Computed values

1. PbSnO₃ [R3̄], at 6 GPa: PET-OMAD-S (machine-learned potential) enthalpy with the Fd3̄m phase taken as zero -100.4 meV atom⁻¹